Computed values

DFT (r2SCAN) run on Sc₂SbTe in R3̄m, with the lattice vectors of Sc₂SbSe finished: (ρλ)_ab = 14.92 10⁻¹⁶ Ω m², product of resistivity and electron mean free path along the c direction = 15.68 10⁻¹⁶ Ω m²
DFT (PBEsol) run on Mg₂NiCu₃ in R3̄m finished: (ρλ)_ab = 11.13 10⁻¹⁶ Ω m², product of resistivity and electron mean free path along the c direction = 14.64 10⁻¹⁶ Ω m², Poisson's ratio (Hill) = 0.298, aggregate compressional wave velocity V_P = 5.508 km/s, shear sound speed (polycrystalline) = 2.955 km/s, Debye temperature Θ_D from the average sound velocity = 411.7 K
DFT (r2SCAN) run on CdSb₂ in P3̄m1 finished: (ρλ)_ab = 13.53 10⁻¹⁶ Ω m², product of resistivity and electron mean free path along the c direction = 13.92 10⁻¹⁶ Ω m²
DFT (PBEsol) run on TaMoSi₂As₂ in P4mm finished: (ρλ)_ab = 17.80 10⁻¹⁶ Ω m², product of resistivity and electron mean free path along the c direction = 21.24 10⁻¹⁶ Ω m², Poisson's ratio (Hill) = 0.243, aggregate compressional wave velocity V_P = 6.120 km/s, shear sound speed (polycrystalline) = 3.567 km/s, Debye temperature Θ_D from the average sound velocity = 473.2 K
DFT (r2SCAN) run on MgPt₂In in P4/mmm finished: (ρλ)_ab = 17.14 10⁻¹⁶ Ω m², product of resistivity and electron mean free path along the c direction = 7.538 10⁻¹⁶ Ω m²
DFT (r2SCAN) run on HfNb₂Al in P4/mmm, with the lattice vectors of TaNb₂Al finished: (ρλ)_ab = 11.31 10⁻¹⁶ Ω m², product of resistivity and electron mean free path along the c direction = 8.865 10⁻¹⁶ Ω m²
DFT (PBEsol) run on BaLaAu₂Zn₂ in P3̄m1 finished: (ρλ)_ab = 13.22 10⁻¹⁶ Ω m², product of resistivity and electron mean free path along the c direction = 37.02 10⁻¹⁶ Ω m², Poisson's ratio (Hill) = 0.360, aggregate compressional wave velocity V_P = 2.986 km/s, shear sound speed (polycrystalline) = 1.397 km/s, Debye temperature Θ_D from the average sound velocity = 161.0 K
DFT (r2SCAN) run on CaLaAuCu in P3m1 finished: (ρλ)_ab = 15.52 10⁻¹⁶ Ω m², product of resistivity and electron mean free path along the c direction = 17.42 10⁻¹⁶ Ω m²